Calculated properties

m-HfO2(-111) surface, modified from bare by replacing O with 2 F (10.7 nm⁻²), recoil ejection of HfF5 from the surface, kick along the outward normal to the group HfF5 as a whole with ligands that it shared with its neighbours, which has 2 Hf-F and 3 F-Hf bonds to the surface and whose Hf lies 1.89 Å below the highest atom, 1.31 nm² cell at 0 K, one trajectory after a recoil of 8.789 eV, the departing fragment being the kicked atoms with any ligands that hung on them, less any that have broken away by r2SCAN molecular dynamics (remark: may be off, as the trajectory didn't conserve energy well) → sum of the atomic-sphere magnetic moments of the departing fragment at 318 fs 0.00 μB, sum of the atomic-sphere magnetic moments of the departing fragment at 383.99 fs 0.00 μB, sum of the atomic-sphere magnetic moments of the departing fragment at 416.76 fs 0.00 μB